First-principles data

HSE06 hybrid DFT predicts that MgHgPbGeAs4 (C2) (remark: doubtful: it includes the strain energy of another functional's geometry) has an energy of mixing from MgHgPb2As4 and MgHgGe2As4 in the I-4 structure of 6.809 meV/atom.
GAM predicts that Mg$_{2}$Hg$_{2}$Pb$_{3}$GeAs$_{8}$ (C2) has an energy of mixing from MgHgPb2As4 and MgHgGe2As4 in the I-4 structure of 9.238 meV/atom.